## TiNb2Cd (P42/mmc)
GGA-PBEsol results
energy of formation: 0.09 eV per atom

## Ta₂WAl intermetallic (#123)
GGA-PBEsol results
energy of formation: -0.11 eV per atom

## V₃Mo₃RhGa intermetallic (#148), superlattice, 2/2 stacking
TM results
energy of formation: -0.20 eV per atom

## silver tin phosphide (Ag₂SnP₂) (#164)
OFR2 results
remark: doubtful: it includes the strain energy of another functional's geometry
energy of formation: 0.12 eV per atom

## francium cesium platinum hydride (FrCsPtH₂) (#107), superlattice, 3/3 stacking
vdW-DF2 results
energy of formation: -0.43 eV per atom

## Ag₂Au₂SnGeO₄ (#5), superlattice, 1/1 stacking
SevenNet-l3i5 (machine-learned potential) results
energy of formation: -0.53 eV per atom

## Y2CrFeIn (Pmma), 2 + 2 superlattice
GGA-PBEsol results
energy of formation: -0.07 eV per atom

## strontium copper silicide (SrCu₃Si) (#129)
r2SCAN meta-GGA results
energy of formation: -0.20 eV per atom

## L12 PtNi₃
DFT-LDA results
energy of formation: -0.05 eV per atom

## Co₂AgSn intermetallic (#123)
DFT-LDA results
energy of formation: 0.19 eV per atom

## titanium manganese oxide (Ti₃Mn₃O) (#162), superlattice, 2/2 stacking
r2SCAN meta-GGA results
remark: doubtful: it includes the strain energy of another functional's geometry
energy of formation: -0.58 eV per atom

## Ru₂NiPt₈Au intermetallic (#25), superlattice, 2/2 stacking
HSE06 hybrid DFT results
remark: doubtful: it includes the strain energy of another functional's geometry
energy of formation: -0.02 eV per atom

## HfLi₂Au₂Hg intermetallic (#8)
GGA-PBEsol results
energy of formation: -0.35 eV per atom

## CaLaTeSe (#99), superlattice, 2/2 stacking
HSE06 hybrid DFT results
energy of formation: -1.94 eV per atom

## VMnCr intermetallic (#67), superlattice, 2/2 stacking
GGA-PBEsol results
energy of formation: -0.13 eV per atom

## Ca2Al2Ga2SnGe (Cmmm), 1 + 1 superlattice
r2SCAN meta-GGA results
energy of formation: -0.22 eV per atom

## scandium bismuth antimonide (Sc₂BiSb) (#156), superlattice, 2/2 stacking
LAK results
remark: doubtful: it includes the strain energy of another functional's geometry
energy of formation: -0.76 eV per atom

## WPt₂ intermetallic (#71)
DFT-LDA results
remark: doubtful: it includes the strain energy of another functional's geometry
energy of formation: -0.37 eV per atom

## MoNi (Pmma)
HSE06 hybrid DFT results
energy of formation: 0.12 eV per atom

## ZrScAl (P3m1), 2 + 2 superlattice
MACE-MPA-0 (machine-learned potential) results
energy of formation: -0.33 eV per atom

## TiNbMoRu₄Ag (#99), superlattice, 2/2 stacking
r2SCAN meta-GGA results
energy of formation: -0.15 eV per atom

## Zr₆Ge₂N (#162)
HSE06 hybrid DFT results
energy of formation: -0.58 eV per atom

## Mg4ZnSiAl4 (Pmma), 2 + 2 superlattice
r2SCAN meta-GGA results
energy of formation: 0.06 eV per atom

## titanium tantalum vanadium nitride (Ti₂TaVN₂) (#99)
GGA-PBEsol results
energy of formation: -1.27 eV per atom